When interstitial O at the 52.2° Σ75 asymmetric GB in bcc W with (3 4̄ 0)/(2 1̄1 10) planes (site ranked 83 of 117 by stability with a machine-learned interatomic potential (1 = most stable), 0.66 solute atoms/nm²) is calculated with RPBE (remark: not checked against measurements), the segregation energy from its most stable site in bulk W (negative if bound) is -0.81 eV.